At the HSE06 level, Ga$_{3}$Al$_{3}$SbP$_{2}$As$_{3}$ in Cm, monoclinic (remark: doubtful: it includes the strain energy of another functional's geometry) shows a formation energy referenced to the R3m phases of GaAlPAs and GaAlSbAs of 2.630 meV atom⁻¹.